DFT results

We ran GGA-PBEsol on the (10-11) rhombohedral V2Mo3 surface (R-3m) (film thickness 10.8 Å) and found that its E_vac − E_F is 3.74 eV. We ran r2SCAN+SOC on the (11-20) surface of SrCuGe (P63/mmc) (6.2 Å film) and found that its E_vac − E_F is 3.17 eV. We ran HSE12s on the (110) tetragonal Pd2AuCu3 surface (P4/mmm) (film thickness 6.4 Å) and found that its E_vac − E_F is 4.92 eV. When the (110) cubic TaRhCuGa surface (F-43m) (film thickness 4.3 Å) is calculated with HSE, the E_vac − E_F is 4.24 eV. We ran r²SCAN on the (100) monoclinic W3Al8 surface (C2/m) (film thickness 8.9 Å) and found that its E_vac − E_F is 4.20 eV. We ran DFT-LDA on a (001)-cut slab of WNiSi (~10 Å thick, indexed on the ordered crystal's axes, outermost W replaced by Ti) and found that its E_vac − E_F is 4.02 eV. When the (010) orthorhombic Mn2Co3Si surface (Cmmm) (film thickness 6.0 Å) is calculated with GGA-PBEsol, the E_vac − E_F is 4.82 eV. When a (110)-cut slab of Fe4CoAl (film thickness ~8 Å) is calculated with GGA-PBEsol, the E_vac − E_F is 4.89 eV. When the (100) orthorhombic Cu5Ge surface (Cmmm) (film thickness 3.6 Å) is calculated with HISS, the E_vac − E_F is 4.34 eV. We ran EV93 on the (001) monoclinic Mg4Pt2Ga3 surface (C2/m) (film thickness 10.9 Å) and found that its E_vac − E_F is 3.38 eV. We ran HSE on the (101) tetragonal CaNi2Cu4 surface (I4/mmm) (film thickness 7.6 Å) and found that its E_vac − E_F is 4.27 eV. We ran N12 on the (110) monoclinic Ag4CuAl3 surface (P2/m) (film thickness 7.4 Å) and found that its E_vac − E_F is 4.24 eV. We ran r²SCAN on a (001)-cut slab of Au5Ag6Ga (t_film ≈ 12 Å, surface ∥ parent {110}_tet) and found that its E_vac − E_F is 4.59 eV. When a (100)-cut slab of gallium antimonide (≈14 Å thick, Sb → Bi substitution at the outermost Sb sites) is calculated with vdW-DF-C09, the E_vac − E_F is 4.16 eV. We ran GGA-PBEsol on the (11-20) surface of MnPtAl (P63/mmc) (6.4 Å film) and found that its E_vac − E_F is 4.82 eV. We ran vdW-DF2 on the (001) orthorhombic Mg4Sn3 surface (Immm) (film thickness 11.3 Å) and found that its E_vac − E_F is 3.66 eV. When the (010) orthorhombic HfTi2N2 surface (Immm) (film thickness 4.1 Å) is calculated with GGA-PBEsol, the E_vac − E_F is 2.96 eV. We ran GGA-PBEsol on the (100) monoclinic LaAg5Zn7 surface (C2) (film thickness 9.1 Å) and found that its E_vac − E_F is 4.22 eV. We ran TASK on the (010) monoclinic Au2GaTe3 surface (Cc) (film thickness 13.1 Å) and found that its E_vac − E_F is 4.97 eV. When Cl substituting for S (Cl(S)) (next to 2 Hf and 1 Zr) in a sheet of HfZrTiS6 (5.56% Cl-doped) is calculated with TM (remark: doubtful), the E_vac − E_F is 5.32 eV. When a (110)-cut slab of niobium monoxide (≈10 Å thick, Nb → Sb substitution at the outermost Nb sites) is calculated with r2SCAN+rVV10, the E_vac − E_F is 4.25 eV. When the (11-20) trigonal LaScNi2Si2 surface (P-3m1) (film thickness 8.2 Å) is calculated with HSE, the E_vac − E_F is 3.84 eV. We ran HSE on the (101) tetragonal Rh2In2Sn surface (P4/mbm) (film thickness 11.4 Å) and found that its E_vac − E_F is 4.44 eV. When the (10-10) hexagonal Ca3ZnAl3Sn2 surface (P-62m) (film thickness 12.6 Å) is calculated with GGA-PBEsol, the E_vac − E_F is 3.13 eV.